Calculated properties

Within Meep, on r2SCAN, Bi₄Nb₁₂O₁₃Ta₆ in P4/mmm (gap: HSE06) is found to have a mask-induced best-focus difference between two pitches of 7.1 nm and a contrast for dense lines and spaces on the mask of 94.4 %.

Within DFT-r2SCAN, Co₂KSb₂ in I4/mmm is found to have a total magnetic moment per atom of 0.00 μB per atom.